NiSi (nickel monosilicide) (Pnma), MnP-type structure, axes b < a < c, in shear on (101) along [010], other stresses relaxed / RPBE (remark: not checked against measurements; not well converged with the k-mesh, so an early peak may not be real) / engineering shear strain at the peak stress 11.4 %
Ni (nickel) (Fm-3m), in shear on (111) along [11-2], other stresses relaxed / r²SCAN (remark: not checked against measurements) / engineering shear strain at the peak stress 14 %
ZrN (zirconium mononitride) (Fm-3m), in shear on (111) along [11-2], other stresses relaxed / RPBE (remark: not checked against measurements; in r2SCAN an instability sets in before the peak) / engineering shear strain at the peak stress 42 %
AlN (aluminum nitride) (P63mc), wurtzite structure, in shear on (10-10) along [-12-10], other stresses relaxed / RPBE (remark: not checked against measurements) / engineering shear strain at the peak stress 23.1 %